Simulation summary

initially bare ZrN(100), after adsorbing 7.2 Br per nm², 0.84 nm² cell
functional: r2SCAN+rVV10
remark: from a provisional projection
mean ICOHP of the intact back bonds to N before the modification (surface Zr bonded to 1 Br of the added atoms): -3.68 eV
mean ICOHP of the intact back bonds to N after the modification (surface Zr bonded to 1 Br of the added atoms): -3.40 eV